Computed values

[DFT (r2SCAN)] NaVOF4·H2O (Pna21, no. 33): elastic stiffness C44 = 11.8 GPa, elastic stiffness C55 = 11.2 GPa, elastic stiffness C66 = 10.3 GPa
[DFT (r2SCAN)] barium strontium iridium oxide (Ba3SrIr2O9) (C2/c, no. 15), 193Ir Mössbauer spectroscopy: Ir isomer shift δ (vs. Ir metal) = 0.13 mm/s
[DFT (r2SCAN)] La4MgIr intermetallic (F-43m, no. 216): plasma frequency = 1.39 eV, rms band velocity at the Fermi level = 1.64 ×10⁵ m/s, ρ_0 × λ = 45.8 ×10⁻¹⁶ Ω m²
[r2SCAN+rVV10] Ag2HgGeTe2Se2 (C2): elastic stiffness C11 = 42.6 GPa, elastic stiffness C12 = 24.0 GPa, elastic stiffness C13 = 20.6 GPa, elastic stiffness C22 = 45.1 GPa, elastic stiffness C23 = 31.6 GPa, elastic stiffness C33 = 57.8 GPa
[r2SCAN+rVV10] C3H9Br3P2 (P21/c, no. 14): mean atomic volume = 13.5 Å3/atom
[DFT (r2SCAN)] FeIr2Pt intermetallic (I-4m2, no. 119): iron site moment = 3.34 Bohr magnetons, platinum site moment = 0.16 Bohr magnetons
[r2SCAN+rVV10 shifted to the HSE06 gap] C15H21Br3 (R3, no. 146): ordinary refractive index at 589 nm = 1.85, real part of the refractive index for E ∥ c at 589 nm = 1.73
[DFT (r2SCAN)] InNb(PO4)2 (C2/m): average In Bader charge = 0.94 e, average Nb Bader charge = 3.02 e, average P Bader charge = 3.88 e, average O Bader charge = -1.47 e
[r2SCAN+rVV10] RbGdTeSe (R3m): hole eff. mass (ab plane) = 0.51 m₀, hole effective mass along [001] = 3.9 m₀
[r2SCAN+rVV10] NaReH2Cl8 (P-1, no. 2): average spin moment m_s per Re site including the moments it induces = 2 Bohr magnetons
[DFT (r2SCAN)] TiTa2Rh9 intermetallic (P4/mmm, no. 123): plasma frequency = 5.36 eV, rms band velocity at the Fermi level = 5.51 ×10⁵ m/s, ρ_0 × λ = 9.90 ×10⁻¹⁶ Ω m², smallest principal plasma frequency = 5.09 eV, Drude plasma energy (maximum over directions) = 5.49 eV, ρ × λ (best axis) = 9.24 ×10⁻¹⁶ Ω m²
[DFT (r2SCAN)] Y2CuGa2 intermetallic (P4/mbm, no. 127): optical reflectivity R at 450 nm = 44 %, optical reflectivity R at 550 nm = 46 %, optical reflectivity R at 633 nm = 55 %, optical reflectivity R at 650 nm = 56 %